Calculated properties

yttrium substituting for hafnium near the interface of amorphous HfO2 on amorphous InGaZn4O7, at a depth of 0.7 Å in amorphous HfO2 from interface 1, 5-fold coordinated by O by r2SCAN (remark: one site in one model; a metastable level in HSE06; involves a charge at which the stack's own anions bond to each other; the same calculation in HSE06 missed its lab check) -> thermodynamic charge-state transition energy (+1/0) measured from the valence band top of amorphous InGaZn4O7 0.61 eV
nitrogen substituting for oxygen near the interface of amorphous Al2O3 on amorphous InGaZn4O7, mixed Al/Ga/Zn coordination (1/2/1), 1.0 Å inside a-InGaZn4O7 from interface 1 by HSE06 (remark: one site in one model; a metastable level; a nearby site is lower; a lower state of another sort isn't counted; includes a wider rearrangement of the stack; not converged with the cell's size; an unsure charge correction; this method missed its lab check) -> thermodynamic charge-state transition energy (+5/+4) measured from the valence band top of amorphous InGaZn4O7 1.20 eV, separation between the amorphous InGaZn4O7 conduction-band edge and the +5/+4 trap level, E_C − E_t 1.28 eV, thermodynamic charge-state transition energy (+5/+4) measured from the valence band top of amorphous Al2O3 1.02 eV, separation between the amorphous Al2O3 conduction-band edge and the +5/+4 trap level, E_C − E_t 4.42 eV